Calculated properties

Task: estimate the r²SCAN result for a freestanding sheet of Sb4S3Se3 (remark: doubtful).
Answer: ionization potential (IP) 5.74 eV

Task: estimate the PBE+D3(BJ) result for a freestanding sheet of SnGeSeTe (+1.6% uniaxial strain in its plane, at right angles to a shortest lattice vector, other dimensions held) (remark: doubtful).
Answer: ionization potential (IP) 4.35 eV